DFT results

Formula	Symmetry	System	Functional	S (600 K, doping 1e+18 cm⁻³) [μV/K]	S (600 K, doping 1e+19 cm⁻³) [μV/K]	S (600 K, doping 1e+20 cm⁻³) [μV/K]	S (600 K, doping 1e+21 cm⁻³) [μV/K]
SnO	#31	negative charge carriers (e⁻)	r²SCAN+SOC	-500	-307	-153	-75
Ca3Cu2Zn2As4	P-3m1	electrons	HSE06+SOC	-610	-446	-257	-105